Calculated properties

Task: estimate the r²SCAN result for a Ga atom (bonded to 4 O; 3.93 Å from the defect) at interstitial H (charge -1; as a hydroxyl; nearest metals Ga at 2.4 Å, Zn at 2.7 Å, In at 2.7 Å, Ga at 2.9 Å and Ga at 3.0 Å) in amorphous-phase InGaZnO4 (remark: such values missed their lab check; a learned potential made the glass; metals trap two of the electrons, and in HSE06 such forms are almost never as stable as charge +1; includes a lasting rearrangement of the glass).
Answer: ⁷¹Ga quadrupolar coupling constant C_Q 16.0 MHz and asymmetry ηQ of the quadrupole coupling tensor 0.57

Q: What does r²SCAN+rVV10 give for the reaction [C2H3O2]* + HfCp(NMe2)3 → NMe2* + [C2H3O2]Hf(C5H5)(NMe2)2 (HfCp(NMe2)3 = (cyclopentadienyl)tris(dimethylamido)hafnium) at a full inhibitor layer of acetic acid (bound by AcOH + OH* → C2H3O2* + H2O; 3.4 per nm²), less one molecule per cell, on amorphous SiO2 surface with an OH density of 4.1 nm⁻² (1.45 nm² surface unit cell) (remark: an unconfirmed saddle; one patch of a glass that a learned potential made; the slab has a lower form)?
A: The QTAIM charge of the reacting Si atom at the transition state is 3.32 e, the QTAIM charge of the reacting O atom at the transition state is -1.42 e, the QTAIM charge of the reacting Hf atom at the transition state is 2.36 e and the QTAIM charge of the reacting N atom at the transition state is -1.22 e.